First-principles data

MgSc₂HfN₄ (magnesium scandium hafnium nitride) (space group P2/m, no. 10) by PET-OMAD-S (machine-learned potential) -> formation energy -1.84 eV/atom
WAlN₂ (tungsten aluminum nitride) (space group P3m1, no. 156) by DFT-PBEsol -> formation energy -0.70 eV/atom
SrPb3O4 (space group I4mm) by PBEsol+D3(BJ) (remark: doubtful: it includes the strain energy of another functional's geometry) -> formation energy -1.48 eV/atom
ordered YZn₂Al₀.₅Ga₁.₅ (space group C222, no. 21) by hybrid DFT (HSE06) -> formation energy -0.45 eV/atom
Ti-Mo-Sn compound Ti₂MoSn (space group P4/mmm, no. 123) by DFT (r2SCAN) -> formation energy -0.35 eV/atom
Y₃PtZn₃Si₂ (yttrium platinum zinc silicide) (space group P6̄2m, no. 189) by DFT-PBEsol -> formation energy -0.80 eV/atom
In₆PAs₅ (space group C222, no. 21) by PET-MAD-S 1.6 (machine-learned potential) -> formation energy -0.38 eV/atom
Mg₂BiSbO₆ (space group R3̄, no. 148) by DFT-PBEsol -> formation energy -1.93 eV/atom
Cd₂SiSeS₃ (space group P1, no. 1) by DFT-PBEsol -> formation energy -0.62 eV/atom
FrCsPtH2 (space group Cmcm) by MS2 -> formation energy -0.23 eV/atom
BaNb₂O₆ (barium niobium oxide) (space group Pbam, no. 55) by N12 -> formation energy -2.85 eV/atom
Ca₂Pd₃As (calcium palladium arsenide) (space group R3̄m, no. 166) by SevenNet-l3i5 (machine-learned potential) -> formation energy -0.82 eV/atom
AgCuBr₆ (silver copper bromide) (space group R3̄, no. 148) by DFT (r2SCAN) -> formation energy -0.26 eV/atom
ordered Na₀.₂₅Li₀.₇₅CuS (space group C2/m, no. 12) by DFT (r2SCAN) -> formation energy -0.80 eV/atom
Ir10NiAg (space group I4/mmm) by PET-OMat-S (machine-learned potential) -> formation energy 0.11 eV/atom
ScIn₂AlO₆ (scandium indium aluminum oxide) (space group C2/m, no. 12) by revTPSS (remark: doubtful: it includes the strain energy of another functional's geometry) -> formation energy -2.37 eV/atom